DFT results

Cs2NaCoH6 in P-3m1 by r²SCAN shifted to the HSE06 gap -> ordinary refractive index at 589 nm 1.71, c-axis refractive index at 589 nm 1.69